Calculated properties

Compound	Space group	System	Method	Remark	Isotropic ²⁷Al HFCC [MHz]	²⁷Al anisotropic hyperfine constant b (A∥ = a + 2b) [MHz]
wurtzite AlN	P63mc	B on Al's site next to Be on Al's site, charge 0, spin 1/2, about C1 symmetry, nucleus: Al with 4 N at 1.86 to 1.96 Å, 1.96 Å from the atom with the most spin	HSE	the isotropic part lacks core polarization	-23.8	1.02